DFT-HSE06 gives a (100) film of RhPd4Ni4 (about 8 Å thick (on the ordered crystal's own axes)) a magnetization M of 0.75 μB/atom.

SOGGA gives Pd2NiF8 in C2/m (remark: not the ground state; doubtful) a magnetization M of 0.19 μB/atom.

DFT-r2SCAN predicts that the Cr2AgS4 (0 0 1) surface in C2/m (15.8 Å film) has a magnetization M of 0.71 μB/atom.

WC predicts that LaCoSb2 in P4/nmm has a magnetization M of 0.24 μB/atom.

HISS gives NiAu2 in C2/m a magnetization M of 0.31 μB/atom.

vdW-DF2 predicts that the Pd5Ni (10-10) surface in R32 (5.4 Å film) has a magnetization M of 0.47 μB/atom.

DFT-PBEsol predicts that Ba2MoWO6 in Fm-3m has a magnetization M of 0.05 μB/atom.

HSEsol gives the (001) surface of MnPt2Cu6 in C2/m (11.1 Å film) (remark: not the ground state) a magnetization M of 0.51 μB/atom.

AM05 gives neptunium monophosphide (NpP) in Pm-3m a magnetization M of 1.86 μB/atom.

DFT-r2SCAN gives the (100) surface of Rb2VCl4Br2 in I4/mmm (10.6 Å film) a magnetization M of 0.11 μB/atom.

DFT-PBEsol predicts that Rh4CoNi4 in I4/mmm (remark: doubtful) has a magnetization M of 0.00 μB/atom.

DFT-PBEsol gives the CrPd3Au (1 1 0) surface in C2/c (8.6 Å film) (remark: not the ground state) a magnetization M of 0.70 μB/atom.

DFT-r2SCAN gives the FeCoNi2 (11-20) surface in P-3m1 (4.9 Å film) a magnetization M of 1.64 μB/atom.

DFT-HSE06 gives the (110) surface of CuMoO4 in Cmcm (9.6 Å film) a magnetization M of 0.33 μB/atom.

LDA (VWN) gives the L12 uranium trialuminide (1 1 1) surface (12.2 Å film) (remark: not the ground state; doubtful) a magnetization M of 0.51 μB/atom.

DFT-HSE06 gives LaMn2GeSi in I4mm a magnetization M of 1.51 μB/atom.

DFT-r2SCAN gives Ti5Ga3 in I4/mcm a magnetization M of 0.43 μB/atom.

WC predicts that Hf2CrIr in P4/mmm has a magnetization M of 0.24 μB/atom.

r²SCAN+rVV10 gives Rh7Co2 in P-31m (remark: not the ground state) a magnetization M of 0.82 μB/atom.

TM gives the (010) surface of ReFeP in Pnma (5.6 Å film) a magnetization M of 0.29 μB/atom.

DFT-r2SCAN gives Co4Ni4CuRu5 in Pm a magnetization M of 0.93 μB/atom.

DFT-r2SCAN gives the Fe4Pt5Ni (1 1 0) surface in P4/mmm (7.6 Å film) a magnetization M of 1.60 μB/atom.

DFT-PBEsol predicts that a slab cut parallel to the (010) plane of Mn5Fe (about 11 Å thick, with Cr for the outermost Mn) (remark: doubtful) has a magnetization M of 0.02 μB/atom.

DFT-PBEsol gives a slab cut parallel to the (001) plane of TbScGe (about 8 Å thick) a magnetization M of 1.88 μB/atom.

DFT-HSE06 gives the gamma-manganese dioxide (0 0 1) surface in C2/m (10.5 Å film) (remark: not the ground state) a magnetization M of 1.00 μB/atom.

r²SCAN+D3(BJ)-ATM predicts that Cu2ZrF8 in I422 has a magnetization M of 0.18 μB/atom.

DFT-r2SCAN predicts that RuIr2Co in P4/mmm (remark: doubtful) has a magnetization M of 0.53 μB/atom.

optB86b-vdW gives the (110) surface of L10 NiFe in P4/mmm (8.7 Å film) a magnetization M of 1.68 μB/atom.

DFT-PBEsol gives the Co2Fe (1 0 1) surface in I4/mcm (6.8 Å film) a magnetization M of 1.99 μB/atom.

DFT-HSE06 predicts that the (11-20) surface of VTlF2 in R-3m (9.8 Å film) has a magnetization M of 0.76 μB/atom.

DFT-r2SCAN gives the CoOsF6 (11-20) surface in R-3 (10.4 Å film) a magnetization M of 0.75 μB/atom.

DFT-HSE06 predicts that the VMnAl2 (1 1 0) surface in F-43m (12.4 Å film) (remark: doubtful) has a magnetization M of 0.19 μB/atom.